DFT results

When the complex formed by a Be substitutional on Al and a Hf substitutional on Al in wurtzite AlN (charge -1, spin 1/2, about C1 symmetry, nucleus: N with 4 Al at 1.87 to 1.90 Å, 3.5 Å from the atom with the most spin) is calculated with hybrid DFT (HSE06), the ¹⁴N isotropic hyperfine coupling constant is 18.2 MHz, the ¹⁴N anisotropic hyperfine constant b (A∥ = a + 2b) is 1.25 MHz, the ¹⁴N NQCC is -0.11 MHz, the η is 0.85, the net spin within the atom's Voronoi cell is 0.036 electrons and the Ns↑ − Ns↓ in the atom's PAW sphere is 0.006 electrons.

When Cd on Ga's site next to interstitial Ga in wurtzite GaN in P63mc (charge +1, spin 1/2, about Cs symmetry, nucleus: N with 4 Ga at 1.93 to 1.99 Å, 1.93 Å from the atom with the most spin) is calculated with PBEsol on HSE06 geometries (remark: this charge is never the stable one), the ¹⁴N isotropic hyperfine coupling constant is 29.5 MHz, the ¹⁴N anisotropic hyperfine constant b (A∥ = a + 2b) is 3.71 MHz, the ¹⁴N NQCC is -1.33 MHz and the net spin within the atom's Voronoi cell is 0.076 electrons.

We ran r2SCAN on HSE06 geometries on the complex formed by a Si substitutional on B and a Si substitutional on B in h-BN (at the measured lattice, charge +1, spin 1/2, about C1 symmetry, nucleus: N with 2 B at 1.43 Å and 1 Si at 1.69 Å, 1.69 Å from the atom with the most spin) (remark: in a test radical the isotropic part was over 25% off the all-electron value) and found that its ¹⁴N isotropic hyperfine coupling constant is 21.8 MHz and its ¹⁴N anisotropic hyperfine constant b (A∥ = a + 2b) is 3.23 MHz.

We ran DD-PBE0 on HSE06 geometries on the complex formed by a N substitutional on O and a Zn substitutional on Ga in β-Ga₂O₃ (charge +3, spin 1/2, on the Ga site with 4 O at a mean 1.84 Å and the O site with 3 Ga at a mean 1.91 Å, about Cs symmetry, nucleus: N with 2 O at 1.36 Å, part of the defect and with the most spin) and found that its ¹⁴N isotropic hyperfine coupling constant is 39.9 MHz, its ¹⁴N anisotropic hyperfine constant b (A∥ = a + 2b) is 40.7 MHz, its ¹⁴N NQCC is 4.61 MHz and its net spin within the atom's Voronoi cell is 0.663 electrons.

When a Re substitutional on Si in β-Si₃N₄ (charge +1, spin 1, about Cs symmetry, nucleus: N with 2 Si at 1.73 to 1.74 Å and 1 Re at 1.90 Å, 1.9 Å from the atom with the most spin, mean of 2 alike) is calculated with r2SCAN on HSE06 geometries (remark: in a test radical the isotropic part was over 25% off the all-electron value), the ¹⁴N isotropic hyperfine coupling constant is 2.00 MHz and the ¹⁴N anisotropic hyperfine constant b (A∥ = a + 2b) is 2.98 MHz.

When N on O's site next to Na on Mg's site in MgO in Fm-3m (charge -1, spin 1/2, about C4v symmetry, nucleus: N with 5 Mg at 2.10 to 2.12 Å and 1 Na at 2.21 Å, part of the defect and with the most spin) is calculated with r2SCAN on HSE06 geometries (remark: in a test radical the isotropic part was over 25% off the all-electron value), the ¹⁴N isotropic hyperfine coupling constant is 38.5 MHz and the ¹⁴N anisotropic hyperfine constant b (A∥ = a + 2b) is 37.5 MHz.

We ran PBEsol on HSE06 geometries on a Sc substitutional on Si in sinoite (Si₂N₂O) (charge 0, spin 1/2, about C1 symmetry, nucleus: N with 3 Si at 1.72 to 1.73 Å, 2.76 Å from the atom with the most spin) and found that its ¹⁴N isotropic hyperfine coupling constant is 0.78 MHz, its ¹⁴N anisotropic hyperfine constant b (A∥ = a + 2b) is 3.13 MHz, its ¹⁴N NQCC is -1.62 MHz and its net spin within the atom's Voronoi cell is 0.060 electrons.

When Ta on Hf's site next to interstitial N in monoclinic HfO2 in P21/c (charge -3, spin 1/2, about C1 symmetry, nucleus: N with 1 Ta at 2.10 Å, 3 Hf at 2.12 to 2.23 Å and 1 O at 2.38 Å, part of the defect, 2.1 Å from the atom with the most spin) is calculated with r2SCAN on HSE06 geometries (remark: in a test radical the isotropic part was over 25% off the all-electron value), the ¹⁴N isotropic hyperfine coupling constant is -0.91 MHz and the ¹⁴N anisotropic hyperfine constant b (A∥ = a + 2b) is 1.45 MHz.

When the complex formed by an As substitutional on Ge and a N substitutional on O in rutile GeO₂ (charge +1, spin 1/2, about Cs symmetry, nucleus: N with 1 As at 1.88 Å and 2 Ge at 1.93 to 1.97 Å, part of the defect and with the most spin) is calculated with PBEsol on HSE06 geometries, the ¹⁴N isotropic hyperfine coupling constant is 23.1 MHz, the ¹⁴N anisotropic hyperfine constant b (A∥ = a + 2b) is 35.5 MHz, the ¹⁴N NQCC is 2.00 MHz and the net spin within the atom's Voronoi cell is 0.746 electrons.